Al1 Ir1 Mn1 Ta1 in No. 216 / HSE06 hybrid DFT / unit-cell parameter a 6.072 Å / crystallographic density Dx 13.51 g/cm3 / mean distance to the closest neighbouring atom 2.629 Å / shortest Ir–X distance (X in the first shell) 2.629 Å / maximum distance from Ir to its first-shell neighbors 2.629 Å
La1 Nb2 Ru3 in No. 123 / r2SCAN meta-GGA / unit-cell parameter a 3.167 Å / cell length c 10.76 Å / crystallographic density Dx 9.659 g/cm3 / mean distance to the closest neighbouring atom 2.737 Å / shortest Ru–X distance (X in the first shell) 2.616 Å / maximum distance from Ru to its first-shell neighbors 3.167 Å
Cu2 In1 Pd2 Sn1 in No. 107 / r2SCAN meta-GGA / unit-cell parameter a 3.795 Å / cell length c 13.83 Å / crystallographic density Dx 9.559 g/cm3 / mean distance to the closest neighbouring atom 2.649 Å
Ge1 Si4 Sn3 in No. 38 / r2SCAN meta-GGA / unit-cell parameter a 4.175 Å / b-axis length 8.250 Å / cell length c 11.88 Å / crystallographic density Dx 4.392 g/cm3 / mean distance to the closest neighbouring atom 2.484 Å